When trigonal CsIrS₂ [P3̄m1] is calculated with r²SCAN, the lowest ω_opt(Γ) (< 0 if imaginary) is 56.17 1/cm, the average high-frequency dielectric constant is 8.041 and the static refractive index n(0) averaged over directions is 2.836.

We ran HSE on tetragonal PbSiGe₆ [I4̄] (under biaxial strain of +3% in the (001) plane, other dimensions fixed) and found that its strain energy is 19.45 meV per atom and its ⟨σ_∥⟩ (tension positive) is 3.980 GPa.

We ran MS0 on monoclinic TaMoB₂ [C2] and found that its mean atomic volume is 10.7 A^3/atom.

We ran MGGAC on rhombohedral CdHg₂Zn₂S₅ [R3m] and found that its hole effective mass (harmonic mean over directions) is 0.433 m_e.